{"formula": "YPtPdIn", "sg": "F-43m, cubic", "case": "Pt-site Cu (Cu_Pt), 1-in-8 replacement", "xc": "HSE06", "N(E) within ~0.4 eV of E_F [states/eV per atom]": 0.394}
{"formula": "NiCu2Si", "sg": "I-4m2, tetragonal", "xc": "r2SCAN", "N(E) within ~0.4 eV of E_F [states/eV per atom]": 0.409}
{"formula": "CaLaGeSn", "sg": "C2", "xc": "vdW-DF3-opt2", "N(E) within ~0.4 eV of E_F [states/eV per atom]": 0.616}
{"formula": "Ir4Si5", "sg": "P2_1/m, monoclinic", "case": "Ir-site Sb (Sb_Ir) (next to 3 Ir and 7 Si), 1-in-16 replacement", "xc": "PBEsol", "N(E) within ~0.4 eV of E_F [states/eV per atom]": 0.205}